Computed values

crystal & symmetry & system & functional & remark & result \\
\hline
amorphous InGaZnO4 of low density (4.75 g/cm³) & - & O atom (bonded to 2 In and 1 Zn; 3.25 Å from the defect) at interstitial H (charge -1; as a hydroxyl; nearest metals Ga at 2.4 Å, Zn at 2.7 Å, In at 2.7 Å, In at 2.9 Å and Ga at 2.9 Å) & LAK on r2SCAN geometries & such values missed their lab check; a learned potential made the glass; it may ionize in a larger cell; metals trap two of the electrons, and in HSE06 such forms are almost never as stable as charge +1 & quadrupole coupling C_Q of ¹⁷O 4.49 MHz \\
a shorted capacitor of wurtzite GaN (0001) between Pd(111) electrodes & - & 8 cation planes thick, fcc Pd strained to fit the film, abrupt single-domain model & self-consistent HSE06 on r2SCAN+rVV10 geometries & the same calculation in HSE06 missed its lab check; in GaN, electron barriers came out too high and hole barriers too low; a hybrid is unreliable in the metal & electron barrier (interface that the polarization points away from) 2.08 eV; electron barrier (interface that the polarization points toward) 1.86 eV; hole barrier (interface that the polarization points away from) 1.18 eV; hole barrier (interface that the polarization points toward) 1.40 eV \\
monoclinic HfO2 & P21/c & Rh on Hf's site, net spin 0 μB at charge -1 and 1 μB at charge -2 & HSE06 & the carrier changes its orbital on the way; from an extrapolated curve; such barriers missed their lab check, and real ones can be far lower & classical capture barrier from the configuration-coordinate curves (electron capture at charge -1) 0.01 eV \\
Ca+Ta co-substituted rocksalt AlN (cation-site fractions: 25% Ca, 12.5% Ta) & - & relaxed lattice parameters and positions (zero stress), one Al$_{30}$Ca$_{12}$Ta$_6$N$_{48}$ SQS, no configurational averaging & r2SCAN+rVV10 & this method missed its lab check & energy relative to the wurtzite phase 179.1 meV per formula unit \\
a-InGaO (In:Ga = 1:2) & - & O atom (bonded to 1 In and 3 Ga; 3.16 Å from the defect) at an O vacancy (charge 0; the missing O was bonded to 1 In and 2 Ga; nearest metals Ga at 1.6 Å, Ga at 1.7 Å, In at 2.2 Å, In at 3.3 Å and Ga at 3.5 Å) & LAK on r2SCAN geometries & such values missed their lab check; a learned potential made the glass & quadrupole coupling C_Q of ¹⁷O 1.96 MHz \\
bond scission of adsorbed SiH$_2$I that gives SiHI* and H* on molybdenum (110) & - & - & harmonic transition-state theory on rev-vdW-DF2 & this method missed its lab check on barriers & log10 of the forward rate constant in s⁻¹ (200 °C) 12.7; log10 of the forward rate constant in s⁻¹ (300 °C) 12.8; log10 of the forward rate constant in s⁻¹ (400 °C) 12.9; log10 of the backward rate constant in s⁻¹ (300 °C, per site at unit coverages) 8.2 \\
gas-phase abstraction Pt(CH3)2(cod) + CH3 → Pt(cyclo[CH2CH2CHCHCH2CHCHCH])(CH3)2 + CH4 & - & cod: 1,5-cyclooctadiene & ωB97X-D3(BJ) & - & C-H distance (reacting bond in the first reactant) 1.11 Å; C-H Mayer bond order (reacting bond in the first reactant) 0.94; Hirshfeld charge on the Pt in the first reactant 0.36 e; Hirshfeld charge on the C at the reaction site in the first reactant -0.07 e \\
H loss from BHOCH(CH$_2$N(CH$_3$)$_2$)(CH$_3$)* to give BOCH(CH$_2$N(CH$_3$)$_2$)(CH$_3$)* + H* on the Ni(111) facet & - & - & rev-vdW-DF2 & not checked against measurements & reaction energy (each species adsorbed separately) -0.40 eV \\
amorphous oxide with a metal composition of In:Ga:Zn = 2:1:3 & - & Ga atom (bonded to 4 O; to 5 O without the defect; 2.28 Å from the defect) at an O vacancy holding one H (charge +1; as H on metal; the missing O was bonded to 1 In, 2 Ga and 1 Zn; nearest metals Ga at 1.8 Å, Zn at 2.0 Å, Ga at 2.3 Å, In at 2.6 Å and In at 3.3 Å) & r2SCAN & such values missed their lab check; a learned potential made the glass & quadrupole coupling C_Q of ⁷¹Ga -27.1 MHz; field-gradient asymmetry η 0.23 \\
post-reactive complex for WOF$_4$ + Si$_2$H$_6$ → WH(O)F$_3$ + SiH$_3$SiH$_2$F (ligand exchange, gas phase) & - & calculated as a singlet & ωB97X-D3(BJ) & - & entropy at 298 K and 1 bar relative to the separated reactants -137.9 J/(mol K); total Hirshfeld charge on the first reactant's atoms -0.14 e \\
hydroxylated α-Al2O3(0001), with 15.3 bridging OH per nm² & - & C atom (bonded to 2 H, O and C; one of 4 alike) of intact adsorbed Hf(OEt)4, coverage 0.73 per nm² & r2SCAN ΔSCF on r2SCAN+rVV10 geometries & its lab check passed, but had no case like this & core-level C 1s binding energy (from the vacuum level of the adsorbate-free surface, calibrated to one measured line) 290.94 eV \\
the gas-phase ion-pair formation e⁻ + SeF5 → SeF4⁺ + F⁻ + e⁻ & - & - & r2SCAN-D4//ωB97X-D3(BJ) & not checked against measurements & thermochemical threshold energy at 0 K 10.40 eV \\
SiOC(CF3)(CHC(CF3)(O)) adsorbed on Rh(111) & - & - & rev-vdW-DF2 & this method missed its lab check & formation energy (against H2O(g), CH4(g), SiH4(g), HF(g) and H2(g)) 6.50 eV \\
clean Ru(0001) surface & - & reaction CoCp(CO)2 → Co(C5H5)(CO)* + CO* (CoCp(CO)2 = dicarbonyl(cyclopentadienyl)cobalt) at a full inhibitor layer of acetylacetone (enol) (bound by Hacac → C5H7O2* + ½ H2; 2.5 per nm²), 1.57 nm² of surface per supercell & r2SCAN+rVV10 & not checked against measurements; the inhibitors move aside, over an unknown barrier & reaction energy (from the separated reactants to the adsorbed products) -1.86 eV \\
aqueous-phase scission of the tin–oxygen bond in Sn(OH)$_3$-OSn(OH)$_3$ (a molecular model for SnO$_2$) by the OH⁻ ion & - & 6 extra explicit H2O, [etchant] = 1 M, hydrolysis pathway & LC-ωPBE-D3(BJ)/SMD//B3LYP-D4 & this method missed its lab check; in ωB97M-V/SMD it lies below a neighboring minimum, so is no barrier from that side; includes the metal's uptake of water; the metal may hold too few waters; forms with a further bridge, which can be much lower, were left out & Gibbs energy of the transition state relative to the separated reactants (Sn-O breaks, 25 °C) -124.1 kJ/mol \\
polar orthorhombic (Pca21) HfO2 with Er on 6.25% of the cation sites and compensating vacancies on 1.56% of the O sites & - & stress-free, one quasi-random Hf30Er2O63 cell, uniform polarization reversal with the polar and spacer layers swapping roles & PBEsol & the same calculation in r2SCAN+rVV10 missed its lab check; another path to the same state is lower; real films switch at far lower fields & intrinsic coercive field from the path's steepest slope (forward) 16.8 MV/cm; intrinsic coercive field from the path's steepest slope (backward) 14.5 MV/cm \\
quartz (silicon dioxide) & P3$_2$21, no. 154 & Ge–C defect pair (Ge$_\text{Si}$–C$_\text{O}$), 0 charge state, S = 1, near-C1 symmetry & PBEsol on HSE06 geometries & such values missed their lab check; not corrected for spin contamination & zero-field splitting D (spin-spin part only) 21899 MHz; size of the zero-field splitting E (spin-spin part only) 356 MHz \\
amorphous In-Zn oxide (In:Zn = 1:1) & - & In atom (neighbours O at 2.07, 2.09, 2.09, 2.17 and 2.42 Å; nearest metal Zn at 2.88 Å; 4.97 Å from the defect) at an O vacancy (charge +1; the missing O was bonded to 1 In and 3 Zn; nearest metals In at 1.8 Å, Zn at 1.9 Å, Zn at 2.2 Å, Zn at 2.6 Å and Zn at 3.3 Å) & r2SCAN & not checked against measurements; a learned potential made the glass; it may ionize in a larger cell; this method's Ga and In couplings were 30 to 70% too small in two measured radicals; the isotropic part lacks core polarization; this form is never the stable one in HSE06 & isotropic ¹¹⁵In hyperfine coupling 79.9 MHz; principal ¹¹⁵In hyperfine value (smallest in size) 77.9 MHz; principal ¹¹⁵In hyperfine value (middle in size) 78.2 MHz; principal ¹¹⁵In hyperfine value (largest in size) 83.6 MHz \\
second transition state in the aqueous cleavage of the Si-N bond of Si(OH)3-NHSi(OH)3 (a cluster model of silicon nitride) by water & - & 3 further explicit waters, in pure water, associative path; at this point: 2 H transfers & ωB97M-V/SMD//B3LYP-D4 & - & Si-N Wiberg bond order (bond to the leaving group) 0.38; intrinsic atomic orbital charge on the central Si 1.85 e; intrinsic atomic orbital charge on the leaving N -0.97 e \\
Cl-covered Si(001)-2×1 with rebonded SB steps & - & reaction SiH3(g) + Cl* → SiH3Cl(g) (abstraction by a radical) at a surface Si atom that is rebonded to a step, 4.73 nm² cell & r2SCAN+rVV10 & - & zero-point correction to the transition-state energy (relative to the separated reactants) 0.11 eV; zero-point correction to the reaction energy (from the separated reactants to the separated products) 0.09 eV \\
gas-phase reaction RhCl3 → RhCl2 + Cl & - & - & a collision-limit estimate on r2SCAN-D4//PBE0-D3(BJ) with Lindemann falloff & not checked against measurements; a ground state's spin is unsure; the products need a change of spin & log10 of an upper bound on the rate constant in s⁻¹ (300 °C, in 100 Pa of N2) -8.3 \\
rutile TiO$_2$ supercell (8 formula units) with 1 Sn substituting for Ti & - & (001) film at +2% biaxial strain, space group P1, the ideal rutile cell's axes a ≤ b, single domain at 0 K and fixed strain & PBEsol & the same calculation in r2SCAN+rVV10 missed its lab check; functionals disagree on whether it's polar; the cell is polar, so this may be a frozen ferroelectric's response; undoped rutile TiO2 comes out much too soft & lowest principal static permittivity 112; middle principal static permittivity 136; highest principal static permittivity 219 \\
a free-standing (001) film of 6 cation layers cut from polar orthorhombic (Pca21) Hf0.5Zr0.5O2 & - & polar axis c, Hf and Zr in alternate planes, with 1 × (O added as a peroxide) on each face per 26 Å² cell, faces named by its polarization as cut & LDA on r2SCAN+rVV10 geometries & not checked against measurements; the film left that phase as it relaxed, and what it became depends on the search & excess energy per surface area (mean of both faces, relative to the crystal and free O2 at 0 K) 1.547 J/m²; energy relative to the bulk monoclinic (P21/c) phase and free O2 at 0 K 469.4 meV per cation; vacuum level at the polarization's positive face minus that at its negative face 0.00 eV \\
gaseous AgCp & - & name: (cyclopentadienyl)silver & r2SCAN-D4//ωB97X-D3(BJ) & not checked against measurements & vertical ionization energy 7.40 eV; adiabatic ionization energy 7.14 eV; vertical electron affinity 1.26 eV; adiabatic electron affinity 1.36 eV; anion vertical detachment energy 1.61 eV \\